Calculated properties

Co2NiAl (P4/mmm), -1% uniaxial strain along [110] / DFT (r2SCAN) / mean ε_trans: 0.217 %
ordered Cd0.25Zn0.75WO4 (No. 3), same cell size and shape as MgZn3W4O16 / DFT (r2SCAN) (remark: without LO-TO splitting) / top zone-centre optical mode: 923 cm^-1
KLiHgSe2 (I-4m2) / DFT (PBEsol) / hole effective mass (harmonic mean over directions): 0.193 m₀ / polycrystalline shear modulus in the Voigt-Reuss-Hill approximation: 10.33 GPa / modulus of elasticity (Hill average): 27.29 GPa / elastic stiffness c11: 58.22 GPa / elastic stiffness c12: 8.87 GPa
BaIn2Ga2 (No. 139), under 2 GPa pressure / DFT (PBEsol) / volume: 24.2 Å³ per atom
MnSbO2I (No. 11) / DFT (r2SCAN) (remark: not the ground state) / polycrystalline shear modulus in the Voigt-Reuss-Hill approximation: 15.14 GPa / modulus of elasticity (Hill average): 39.33 GPa / largest local magnetic moment (spin contribution): 4.277 μ_B / polycrystalline Poisson's ratio ν (Hill average): 0.298 / longitudinal acoustic velocity (polycrystalline average): 3.210 km/s / transverse elastic wave velocity in the polycrystal: 1.721 km/s
Pd2PtSn (P4/mmm), -4.5% biaxial strain in the (001) plane, other dimensions held / HISS / Fermi-surface average of vF: 3.571 10⁵ m/s / energy relative to the unstrained structure: 102.3 meV per atom / mean in-plane stress σ∥ (positive = tensile): -26.10 GPa
Sr2Si3Al (No. 187), same cell size and shape as Sr2Ga3Al / DFT (PBEsol) / electrical resistivity at 300 K: 48.5 micro-ohm cm
lutetium sulfide (Lu2S3) (No. 15) / DFT (PBEsol) / computed direct band gap: 1.566 eV
tetragonal lead titanate, +1.5% equibiaxial strain in (110) / DFT (LDA) / computed direct band gap: 2.016 eV
ordered LiMgAl0.5Ga0.5O3 (No. 5) / MACE-MPA-0 (machine-learned potential) / ΔEf: -2.56 eV/atom
BaZnS2O8 (No. 148) / r2SCAN+D4 / ΔEf: -2.06 eV/atom
Cd2HgBe2Se5 (No. 160) / DFT (r2SCAN) / hole effective mass (harmonic mean over directions): 0.361 m₀
AlBP2 (No. 160), [1-100], [0001] shear strain component = +2.4% / DFT (PBEsol) / energy relative to the unstrained structure: 1.704 meV per atom / shearing stress (τ): 1.428 GPa
HfV2C2 (No. 166) / PET-OMAD-S (machine-learned potential) / elastic stiffness c44: 85.36 GPa / polycrystalline Poisson's ratio ν (Hill average): 0.280 / longitudinal acoustic velocity (polycrystalline average): 6.376 km/s / transverse elastic wave velocity in the polycrystal: 3.527 km/s / Debye temperature from elastic wave velocities: 521.1 K
ZrPd2Ga (No. 194) / DFT (PBEsol) / elastic stiffness c33: 270.9 GPa / elastic stiffness c44: 43.05 GPa / polycrystalline Poisson's ratio ν (Hill average): 0.353 / longitudinal acoustic velocity (polycrystalline average): 5.046 km/s / transverse elastic wave velocity in the polycrystal: 2.406 km/s / Debye temperature from elastic wave velocities: 315.1 K
ordered MgBeS0.5Se1.5 (No. 156) / TM / electron band mass: 0.27 m₀
Ba2ReH7 (No. 8) / vdW-DF-cx / ΔEf: -0.54 eV/atom
ZrNbAs (No. 139) / optB88-vdW / lowest optical phonon frequency at Γ (imaginary shown as negative): 102.5 cm^-1
AlB2-type NbB2 (P6/mmm) / DFT (PBEsol) / ΔEf: -0.79 eV/atom [experimental value: formation enthalpy -246.9 kJ/mol (hexagonal)]
MgCu2SiO3Se (No. 8) / DFT (r2SCAN) (remark: without LO-TO splitting) / top zone-centre optical mode: 920 cm^-1
SnPAsO6 (P312) / DFT (r2SCAN) / volumetric mass density: 5.069 g/cc / average nearest-neighbor distance ⟨dNN⟩: 1.817 Å / a: 4.721 Å / c lattice constant: 5.441 Å / average P-site bond length (6 nearest neighbors): 1.718 Å
Cr2InB2 (No. 65) / v2-sregTM / electronic density of states near the Fermi level (within about 0.2 eV): 0.736 states/eV per atom
Gd3CuAg2O6 (No. 12) / DD-RSH-CAM / computed VBM–CBM gap: 4.40 eV
ScTl2InCl6 (No. 146), -3% uniaxial strain parallel to [1-100] / rev-vdW-DF2 / computed direct band gap: 2.592 eV
LuMoO4Br (P-1), +1.6% uniaxial strain along [001] / DFT (PBEsol) / computed direct band gap: 2.260 eV
Ba6Se3TeS2 (No. 12) / DFT (r2SCAN) (remark: doubtful) / electron band mass: 0.43 m₀
ordered Hf0.5Zr0.5GeO4 (No. 119), -3% equibiaxial strain in (100) / PET-OMat-S (machine-learned potential) / volume: 11.5 Å³ per atom
Na2LaBiS4 (No. 10) / DFT (PBEsol) / computed VBM–CBM gap: 1.84 eV
Nb2MoCo (No. 123), +2.4% uniaxial strain parallel to [001] / hybrid DFT (HSE06) / computed VBM–CBM gap: 0.00 eV
K2CaH3F (Immm), -1% biaxial strain in the (001) plane / PBEsol+D4 / lowest optical phonon frequency at Γ (imaginary shown as negative): 68.17 cm^-1
HfRuIrAl (No. 216), -1% uniaxial strain parallel to [111] / DFT (r2SCAN) (remark: without LO-TO splitting) / top zone-centre optical mode: 298 cm^-1
carbon dioxide (CO2) (No. 136), under 6 GPa pressure / HSE06+D3 / computed VBM–CBM gap: 8.55 eV